Calculations on the reaction Ru(acac)2* + H2 → RuH(acac)* + Hacac on amorphous MoO3 with 4.1 OH per nm² (a model of molybdenum's native oxide), carrying the product of O-H* + Ru(acac)3 → O-Ru(acac)2* + Hacac (surface cell area 1.46 nm²) with optB88-vdW//r2SCAN+rVV10 (remark: not checked against measurements; one patch of a glass that a learned potential made; the precursor's own reaction is doubtful) yield an activation barrier (from the adsorbed state) of 1.43 eV, a transition-state energy (relative to the separated reactants) of 1.32 eV, a reaction energy (from the separated reactants to the adsorbed products) of 0.09 eV, a reaction energy (from the separated reactants to the separated products) of 2.18 eV and a desorption energy of the gaseous product of 2.08 eV. With optB88-vdW//r2SCAN+rVV10, we obtain for the reaction HfCp(NMe2)3 → C11H22HfN3* + H* (by C-H scission; HfCp(NMe2)3 = (cyclopentadienyl)tris(dimethylamido)hafnium) at a full inhibitor layer of aniline (bound by aniline → C6H6N* + ½ H2; 2.7 per nm²), less one molecule per cell, on W (110), bare (surface cell area 1.48 nm²) (remark: not checked against measurements; an unconfirmed saddle; its electronic state is in doubt) an activation barrier (from the adsorbed state) of 0.52 eV. Calculations on the reaction Ru(dmbd)(CO)3 → Ru(dmbd)(CO)2* + CO (Ru(dmbd)(CO)3 = tricarbonyl(2,3-dimethylbutadiene)ruthenium) on bare amorphous HfO2 substrate (surface cell area 1.19 nm²) with optB88-vdW//r2SCAN+rVV10 (remark: r2SCAN+rVV10 missed its lab check on barriers; a lower path may exist; one patch of a glass that a learned potential made) yield an activation barrier (from the adsorbed state) of 1.25 eV and a transition-state energy (relative to the separated reactants) of -0.05 eV. With rev-vdW-DF2//r2SCAN+rVV10, we obtain for the reaction O-H* + Hf(MeCp)2Me(OMe) → O-Hf(MeCp)2(OMe)* + CH4 (Hf(MeCp)2Me(OMe) = methoxo(methyl)bis(methylcyclopentadienyl)hafnium) on TiN(111), with a full layer of O in the places of the next N, and H on one O in three (1.62 nm² cell) (remark: r2SCAN+rVV10 missed its lab check on barriers; a lower path may exist) an activation barrier (from the adsorbed state) of 0.98 eV and a transition-state energy (relative to the separated reactants) of -0.15 eV. With rev-vdW-DF2//r2SCAN+rVV10, we obtain for the reaction MoOCl3* + H2 → MoHOCl2* + HCl on Cu2O(100) bearing 5.6 bridging OH per nm², as a model of copper's native oxide, with the product of MoOCl4 reacting at O-H* to give O-MoOCl3* and HCl (surface cell area 1.43 nm²) (remark: not checked against measurements; the precursor's own reaction is doubtful) an activation barrier (from the adsorbed state) of 1.05 eV, a transition-state energy (relative to the separated reactants) of 0.96 eV, a reaction energy (from the separated reactants to the adsorbed products) of 0.93 eV, a reaction energy (from the separated reactants to the separated products) of 1.22 eV and a desorption energy of the gaseous product of 0.28 eV. Calculations on the reaction HfCp(NMe2)3 → Hf(NMe2)3* + C5H5* (HfCp(NMe2)3 = (cyclopentadienyl)tris(dimethylamido)hafnium) on bare TiC(100) surface (surface cell area 1.21 nm²) with rev-vdW-DF2//r2SCAN+rVV10 (remark: r2SCAN+rVV10 missed its lab check on barriers; a higher saddle may lie on the way; a structure isn't fully relaxed; the saddle covers only part of the step) yield an activation barrier (from the adsorbed state) of 1.07 eV and a transition-state energy (relative to the separated reactants) of -0.29 eV. With optB88-vdW//r2SCAN+rVV10, we obtain for the reaction Mo(CO)5* + H2 → Mo(CO)5(H2) (which leaves the surface) on methylated amorphous SiO2 (a model of SiOCH), with 2.8 Si-CH3 and 1.4 OH per nm², carrying the product of Mo(CO)6 → Mo(CO)5* + CO (surface cell area 1.45 nm²) (remark: not checked against measurements; one patch of a glass that a learned potential made; the slab may have a lower form) an activation barrier (from the adsorbed state) of 0.51 eV, a transition-state energy (relative to the separated reactants) of 0.35 eV, a reaction energy (from the separated reactants to the adsorbed products) of 0.00 eV, a reaction energy (from the separated reactants to the separated products) of 0.61 eV and a desorption energy of the gaseous product of 0.62 eV. Calculations on the reaction N-H* + SiMe3(NMe2) → N-SiMe3* + HNMe2 (SiMe3(NMe2) = (dimethylamino)trimethylsilane) on θ-TaN(0001) surface with NH at full coverage in place of the next N layer (surface cell area 0.89 nm²) with r2SCAN+rVV10 (remark: this method missed its lab check on barriers; a structure isn't fully relaxed) yield an activation barrier (from the adsorbed state) of 2.78 eV and a transition-state energy (relative to the separated reactants) of 2.10 eV. Calculations on the reaction Ru(acac)2(CO)2 → Ru(acac)(CO)2* + acac* (Ru(acac)2(CO)2 = bis(acetylacetonato)dicarbonylruthenium) on Pt (111), bare (surface cell area 1.67 nm²) with optB88-vdW//r2SCAN+rVV10 (remark: r2SCAN+rVV10 missed its lab check on barriers; a higher saddle may lie on the way; its electronic state is in doubt; the adsorbed molecule has a nearly broken bond; the saddle may be that of another motion) yield an activation barrier (from the adsorbed state) of 1.02 eV. With rev-vdW-DF2//r2SCAN+rVV10, we obtain for the reaction Si-H* + MoCl5 → Si-Cl* + MoHCl4 on Si(100)-(2×1):OH,H (one pair per dimer, OH confined to one side of the dimer row) (surface cell area 1.18 nm²) (remark: r2SCAN+rVV10 missed its lab check on barriers; a lower path may exist; a lower, reacted state exists; includes a surface proton's move) an activation barrier (from the adsorbed state) of 1.29 eV. Calculations on the reaction Mo(PhEt)2 → Mo(PhEt)* + PhEt* (Mo(PhEt)2 = bis(ethylbenzene)molybdenum) on Cu (111), bare (surface cell area 1.48 nm²) with RPBE//r2SCAN+rVV10 (remark: r2SCAN+rVV10 missed its lab check on barriers; crowded by its periodic images; the adsorbed molecule is an ion; the path was followed in a higher electronic state; the saddle covers only part of the step) yield an activation barrier (from the adsorbed state) of 2.40 eV. Calculations on the reaction CoCp2 → C10H9Co* + H* (by C-H scission; CoCp2 = bis(cyclopentadienyl)cobalt) at a full inhibitor layer of butanethiol (bound by BuSH → C4H9S* + ½ H2; 6.1 per nm²), less one molecule per cell, on Co (0001), bare (surface cell area 1.47 nm²) with optB88-vdW//r2SCAN+rVV10 (remark: not checked against measurements; a higher saddle may lie on the way; an unconfirmed saddle; its electronic state is in doubt) yield an activation barrier (from the adsorbed state) of 1.50 eV. With r2SCAN+rVV10, we obtain for the reaction Ru(C6H6)(chd) → C12H13Ru* + H* (by C-H scission; Ru(C6H6)(chd) = (benzene)(1,3-cyclohexadiene)ruthenium) on bare (001) face of TiSi2 in the C54 structure (Strukturbericht notation) (surface cell area 1.57 nm²) (remark: this method missed its lab check on barriers; a higher saddle may lie on the way; the adsorbed molecule has a nearly broken bond; the slab has a lower form) an activation barrier (from the adsorbed state) of 0.64 eV. With optB88-vdW//r2SCAN+rVV10, we obtain for the reaction Ru(chd)(CO)2* + H2 → RuH(CO)2(chd·H)* (and then RuC8H10O2 leaves to the gas) on β-Si3N4(0001) with 6.0 OH and 6.0 NH per nm², carrying the product of Ru(chd)(CO)3 → Ru(chd)(CO)2* + CO (surface cell area 1.50 nm²) (remark: not checked against measurements; a higher saddle may lie on the way; a lower path may exist; an unconfirmed saddle; the adsorbed and transition states count from slightly different forms of the surface; the reference surface relaxed to a lower form; the saddle may be that of another motion; the slab has a lower form) an activation barrier (from the adsorbed state) of 0.88 eV and a largest barrier from a minimum on the path itself of 0.89 eV. With ωB97M-V//r2SCAN+rVV10, we obtain for the reaction MoO2Br* + H2 → MoHOBr(OH)* on amorphous TiO2 with 4.1 OH per nm², carrying the product of O-H* + MoO2Br2 → O-MoO2Br* + HBr (1.46 nm² cell) (remark: not checked against measurements; one patch of a glass that a learned potential made; the precursor's own reaction is doubtful) an activation barrier (from the adsorbed state) of 1.75 eV, a transition-state energy (relative to the separated reactants) of 1.65 eV and a reaction energy (from the separated reactants to the adsorbed products) of -0.26 eV. Calculations on the reaction Mo(PhEt)(PhEt·H)* + H2 → MoH(PhEt)* + PhEt·H2 on amorphous Ta2O5 with 4.7 OH per nm², carrying the product of O-H* + Mo(PhEt)2 → O-Mo(PhEt)(PhEt·H)* (1.27 nm² cell) with rev-vdW-DF2//r2SCAN+rVV10 (remark: not checked against measurements; a lower path may exist; a structure isn't fully relaxed; includes a rearrangement of the surface; one patch of a glass that a learned potential made; the precursor's own reaction is doubtful; the reference surface isn't in its lowest form; the saddle may be that of another motion; the slab has a lower form; the surface rearranged as it relaxed) yield an activation barrier (from the adsorbed state) of 1.04 eV. Calculations on the reaction MoF6 → MoF5* + F* on Ge(100)-(2×1) with H-Ge-Ge-H surface dimers (one H per dimer atom) (surface cell area 1.28 nm²) with r2SCAN+rVV10 (remark: this method missed its lab check on barriers; a structure isn't fully relaxed; an electron probably moves on adsorption; its electronic state is in doubt) yield an activation barrier (from the adsorbed state) of 1.67 eV. Calculations on the reaction C7H15F3NSi* → CH2* + C6H13F3NSi* at a full inhibitor layer of (dimethylamino)dimethyl(3,3,3-trifluoropropyl)silane (bound by SiMe2(C2H4CF3)(NMe2) → SiC7H15NF3* + ½ H2; 2.0 per nm²) on bare Mo(110) (1.54 nm² cell) with r2SCAN+rVV10 (remark: this method missed its lab check on layers' densities and losses; the reference surface relaxed to a lower form) yield an activation barrier of 0.33 eV. Calculations on the reaction PH2(tBu) → PH2* + tBu* (opening one of the surface's Si-Ge bonds; PH2(tBu) = (tert-butyl)phosphine) on hydrogen-passivated Si0.5Ge0.5(100)-(2×1) surface with a single H on every dimer atom (surface cell area 1.22 nm²) with r2SCAN+rVV10 (remark: this method missed its lab check on barriers; a lower path may exist; one random arrangement of the alloy) yield an activation barrier (from the adsorbed state) of 2.09 eV and a transition-state energy (relative to the separated reactants) of 1.73 eV. Calculations on the reaction Co(iPr-amd)2 → C16H33CoN4* + H* (by C-H scission; Co(iPr-amd)2 = bis(N,N'-diisopropylacetamidinato)cobalt) on Ru (0001), bare (surface cell area 1.57 nm²) with RPBE//r2SCAN+rVV10 (remark: r2SCAN+rVV10 missed its lab check on barriers; the adsorbed molecule has a nearly broken bond) yield an activation barrier (from the adsorbed state) of 0.56 eV. Calculations on the reaction O-H* + MoO2Br2 → O-MoO2Br* + HBr on non-crystalline RuO2 skin on Ru(0001) carrying 3.8 OH groups per nm² (native oxide of ruthenium, modelled) (surface cell area 1.57 nm²) with rev-vdW-DF2//r2SCAN+rVV10 (remark: r2SCAN+rVV10 missed its lab check on barriers; includes a change of the surface's moments; its electronic state is in doubt; one patch of a glass that a learned potential made; the adsorbed molecule has a nearly broken bond) yield an activation barrier (from the adsorbed state) of 0.83 eV. Calculations on the reaction SiH3Cl → SiH3* + Cl* (with one of the surface's OH pulled off it and onto the Si in the product's settled form, so that the unit has no bond to the surface) on amorphous Al2O3 with 7.2 OH/nm² (surface cell area 1.11 nm²) with ωB97M-V//r2SCAN+rVV10 (remark: r2SCAN+rVV10 missed its lab check on barriers; a lower path may exist; includes a surface proton's move; one patch of a glass that a learned potential made; the slab has a lower form) yield an activation barrier (from the adsorbed state) of 1.30 eV. With HSE06-D3(BJ)//r2SCAN+rVV10, we obtain for the reaction Ru(PhEt)(Et-chd) → Ru(PhEt)* + Et-chd (Ru(PhEt)(Et-chd) = (1-ethyl-1,4-cyclohexadiene)(ethylbenzene)ruthenium) on (0001)-oriented 4H-SiC whose topmost Si atoms each carry one chemisorbed H (surface cell area 0.98 nm²) (remark: r2SCAN+rVV10 missed its lab check on barriers; a lower path may exist; a structure isn't fully relaxed; crowded by its periodic images; on the hexagonally stacked one of this polytype's two terraces; the saddle may be that of another motion) an activation barrier (from the adsorbed state) of 1.72 eV and a transition-state energy (relative to the separated reactants) of 0.79 eV. Calculations on the reaction Ru(dmbd)(CO)3 → C9H9O3Ru* + H* (by C-H scission; Ru(dmbd)(CO)3 = tricarbonyl(2,3-dimethylbutadiene)ruthenium) on clean (010) surface of orthorhombic NiSi (Pnma, b < a and b < c) (surface cell area 1.13 nm²) with RPBE//r2SCAN+rVV10 (remark: r2SCAN+rVV10 missed its lab check on barriers; a lower path may exist; a lower, reacted state exists; includes a rearrangement of the surface; the slab has a lower form) yield an activation barrier (from the adsorbed state) of 0.86 eV.